melilite-type barium magnesium disilicate(001) by band alignment in G0W0 (on r2SCAN's bands) (remark: about 3.3 eV less on a face of like energy) -> electron injection barrier from CdTe at the most stable face (G0W0) 6.92 eV